Calculated properties

rhombohedral Hf2Fe4InAs (R-3m) was studied in DFT (PBE) (remark: doubtful), where its formation energy per atom equals -0.14 eV atom⁻¹.
Cu6SnSb (Pmm2) (-1.5% uniaxial strain along [001]) was studied in BLYP (remark: doubtful: it relaxed to a cell whose proportions differ from the given one's by over 8%), where its density of states N(E) averaged over approximately EF ± 0.2 eV equals 0.276 states/eV per atom, its E_strain equals 0.390 meV/atom and its σ (uniaxial, tension positive) equals -0.434 GPa.